Calculated properties

compound & case & functional & remark & result \\
\hline
α-cristobalite SiO2(101) with 4.9 single Si-OH groups per nm² & etch step (*CH2)(*O)2SiF + H(g) → (*O)2SiF• + *CH3 (H• breaking the Si-C back bond, from the C side; CH2 in place of one of the site's O neighbours), 1.63 nm² cell & HSE06-D3(BJ)//r2SCAN+rVV10 & not checked against measurements & adsorption energy before reaction (negative if bound) -0.02 eV \\
otherwise H-passivated Si(110) surface & reaction SiH3Cl(g) → SiH2Cl* + H* (dissociative adsorption) at two bonded surface atoms (bare Si and bare Si), 1.25 nm² cell & rev-vdW-DF2//r2SCAN+rVV10 & not checked against measurements & adsorption energy before reaction (negative if bound) -0.41 eV; reaction energy (from the separated reactants to the product) -2.19 eV \\
clean GaN(0001)-(2×2) with Ga adatoms & reaction C3H8(g) → CH(CH3)2* + H* (dissociative adsorption; CH(CH3)2 goes to the Ga rest atom and H to the Ga adatom) at an adatom and the nearest rest atom (bare Ga and bare Ga), 1.05 nm² cell & RPBE//r2SCAN+rVV10 & not checked against measurements & adsorption energy before reaction (negative if bound) 0.31 eV; reaction energy (from the separated reactants to the product) 0.79 eV \\
Si(001)-2x1:Cl & reaction GeH2(g) + Cl* → GeH2Cl* (insertion in a surface bond) at a surface Ge atom next to Ge, 2.36 nm² cell & ωB97M-V//r2SCAN+rVV10 & not checked against measurements & adsorption energy before reaction (negative if bound) -0.47 eV; reaction energy (from the separated reactants to the product) -2.13 eV \\
amorphous InGaZnO4 with 6.9 OH groups per square nanometer & reaction O-TiCl3* + H2O → O-TiCl2(OH)* + HCl (co-reactant's ligand exchange; following O-H* + TiCl4 → O-TiCl3* + HCl; the grafted Ti is bonded to one O and one OH of the surface), 1.16 nm² cell & RPBE//r2SCAN+rVV10 & not checked against measurements; one patch of a glass that a learned potential made & adsorption energy before reaction (negative if bound) 0.01 eV; reaction energy (from the separated reactants to the separated products) 0.07 eV; reaction energy (from the separated reactants to the adsorbed products, before desorption) 0.17 eV; desorption energy of the gaseous product -0.10 eV \\
hydroxylated α-Al2O3(0001), with 15.3 bridging OH per nm² & reaction O-AlMe2* + O3 → O-AlMe(CH2-OOOH)* (oxidant's insertion; following O-H* + AlMe3 → O-AlMe2* + CH4; the grafted Al is bonded to one O and one OH of the surface), 1.37 nm² cell & r2SCAN+rVV10 & not checked against measurements; an electron probably moves on adsorption; its electronic state is in doubt; the surface has already gained unpaired spins & adsorption energy before reaction (negative if bound) -1.01 eV \\
otherwise H-covered 4H-SiC(0001) & reaction N2(g) → N2* (addition to dangling bonds; one N atom bonds to each site) at two neighbouring top atoms (bare Si and bare Si), 0.98 nm² cell & HSE06-D3(BJ)//r2SCAN+rVV10 & not checked against measurements; its electronic state is in doubt & adsorption energy before reaction (negative if bound) -0.11 eV; reaction energy (from the separated reactants to the product) -0.72 eV \\
(001)-(2×1) surface of Si0.75Ge0.25 strained to silicon (−1.0%), hydrogen-terminated away from the reaction site & reaction SiH2Cl2(g) → SiH2Cl* + Cl* (dissociative adsorption) at the two atoms of one dimer (bare Si and bare Si), 2.36 nm² cell & rev-vdW-DF2//r2SCAN+rVV10 & not checked against measurements; one random arrangement of the alloy & adsorption energy before reaction (negative if bound) -0.38 eV; reaction energy (from the separated reactants to the product) -2.19 eV \\
amorphous Si3N4 surface terminated with 4.3 NH2 and 4.3 NH per nm² & etch step (*N)2Si(OH)2 + H2O(g) → (*N)Si(OH)3 + *NH (H2O breaking the Si-N back bond; once the site has reacted with 1 H2O), at the Si that starts bonded to O at 1.63, O at 1.66, N at 1.75 and N at 1.79 Å, whose 1.75 Å bond breaks, 1.16 nm² cell & RPBE//r2SCAN+rVV10 & not checked against measurements; one patch of a glass that a learned potential made; one site of one small amorphous model; the surface is metastable, as it has a lower form & adsorption energy before reaction (negative if bound) -0.15 eV; reaction energy (from the separated reactants to the product, at the best site found) -0.86 eV \\
a-HfO2 with an areal fluorine density of 6.7×10¹⁴ cm⁻² & ligand transfer F* + HCOOH → HCOO* + HF, which hands HCOO to a top Hf atom (originally bonded to 5 F and 1 O), 1.19 nm² cell & r2SCAN+rVV10 & not checked against measurements; one patch of a glass that a learned potential made; the surface is metastable, as it has a lower form & adsorption energy before reaction (negative if bound) -1.50 eV; reaction energy (from the separated reactants to the separated products) -0.08 eV; reaction energy (from the separated reactants to the adsorbed products, before desorption) -0.81 eV; desorption energy of the gaseous product 0.73 eV; reaction energy (from the separated reactants to the separated products, in the surface's lowest form found) -0.20 eV \\
Ge(111), with one Cl on each top Ge atom & etch step (*Ge)3GeCl + HF(g) → (*Ge)3GeF + HCl(g) (HF replacing Cl), 1.25 nm² cell & RPBE//r2SCAN+rVV10 & not checked against measurements & adsorption energy before reaction (negative if bound) 0.02 eV; reaction energy (from the separated reactants to the separated products) 0.16 eV; reaction energy (from the separated reactants to the adsorbed products, before desorption) 0.14 eV; desorption energy of the gaseous product 0.02 eV \\